formula, case, theory, result
the first transition state in the aqueous cleavage of the Ga-N bond of Ga(OH)2(H2O)-NH2 (a cluster model of GaN) by HCl, "3 further explicit waters, etchant at 1 mol/L, its parts already together, a path on which the metal first binds the new group; at this point: Ga-Cl forms", B3LYP-D4/C-PCM, Ga-N distance (bond to the leaving group) 2.020 Å; magnitude of the imaginary frequency 72 cm-1; Ga-Cl distance (forming bond) 2.982 Å; angle between the forming bond and the bond to the leaving group 176 degrees
homogeneous gas-phase protolytic reaction between Ga(C2H5)3 and N2H4 producing Ga(NH2NH)(C2H5)2 and C2H6, -, ωB97X-D3(BJ), Ga-N distance (new bond in the first product) 1.83 Å; Ga-N Mayer bond order (new bond in the first product) 1.13; Hirshfeld charge on the Ga in the first product 0.50 e; H-C distance (new bond in the second product) 1.10 Å; H-C Mayer bond order (new bond in the second product) 0.98
second transition state in the aqueous cleavage of the Ga-N bond of [Ga(OH)3-NH2]⁻ (a cluster model of GaN in an alkali) by HF with H3O⁺, "3 further explicit waters, etchant at 1 mol/L, its parts already together, a path on which the metal first binds the new group; at this point: Ga-N breaks", B3LYP-D4/C-PCM, Ga-N distance (bond to the leaving group) 2.950 Å; magnitude of the imaginary frequency 144 cm-1
intermediate in the aqueous cleavage of the Ga-N bond of Ga(OH)2(H2O)-NHGa(OH)2(H2O) (a cluster model of GaN) by HF with H3O⁺, "3 further explicit waters, etchant at 1 mol/L, its parts already together, a path on which the metal first binds the new group; at this point: with the bond whole and a new group other than water on the metal", B3LYP-D4/C-PCM, Ga-N distance (bond to the leaving group) 1.956 Å; Ga-F distance (new bond) 1.815 Å; angle between the new bond and the bond to the leaving group 125 degrees
the second transition state in the aqueous cleavage of the Ga-N bond of Ga(OH)2(H2O)-NHGa(OH)2(H2O) (a cluster model of GaN) by NH3, "3 further explicit waters, etchant at 1 mol/L, a path on which the metal first binds the new group; at this point: Ga-N breaks", B3LYP-D4/C-PCM, Ga-N distance (bond to the leaving group) 3.035 Å; magnitude of the imaginary frequency 108 cm-1
gaseous Ga(NEt2)3, name: tris(diethylamido)gallium, ωB97X-D3(BJ), Ga-N distance (center to ligand) 1.834 Å; smallest N-Ga-N angle 115 degrees; largest N-Ga-N angle 124 degrees
gas-phase ligand-exchange reaction Ga(CH3)3 + SiH3N(CH3)2 → Ga(N(CH3)2)(CH3)2 + SiH3CH3, -, ωB97X-D3(BJ), Ga-N distance (new bond in the first product) 1.83 Å; Ga-N Mayer bond order (new bond in the first product) 1.11; Hirshfeld charge on the Ga in the first product 0.51 e; Si-C distance (new bond in the second product) 1.87 Å; Si-C Mayer bond order (new bond in the second product) 1.10; Hirshfeld charge on the Si in the second product 0.31 e